Calculated properties

Calculations on oxygen vacancy with incorporated nitrogen near the interface between amorphous SiO2 and the amorphous InGaZnO4 beneath it (2.2 Å into the amorphous InGaZnO4 from interface 1) with HISS (remark: one site in one model; the passivant doesn't stay bonded at the defect; includes a wider rearrangement of the stack; an unsure charge correction; the same calculation in HSE06 missed its lab check) yield a defect level (+5/+2) above EV of a-InGaZnO4 of 2.12 eV.